Calculated properties

## Lu$_{2}$Si$_{2}$O$_{7}$ (space group No. 12)
r²SCAN results
elastic constant (C11): 324 GPa
elastic constant (C12): 96.0 GPa
elastic constant (C13): 119 GPa
elastic constant (C22): 219 GPa
elastic constant (C23): 132 GPa
elastic constant (C33): 229 GPa

## Hf$_{4}$Fe$_{2}$In$_{5}$ (space group No. 10)
r²SCAN results
elastic constant (C44): 72.8 GPa
elastic constant (C55): 51.3 GPa
elastic constant (C66): 72.0 GPa
elastic constant (C15): -15.5 GPa
elastic constant (C25): 2.9 GPa
elastic constant (C35): 8.7 GPa